Simulation summary

Q: What does r2SCAN meta-GGA give for As3BeGa4Na2Ni in R3m?
A: The density is 4.89 g/cm³, the energy above competing phases is 33 meV/atom, the cohesive energy is 3.21 eV/atom and the states at Fermi level is 0.08 per eV per atom.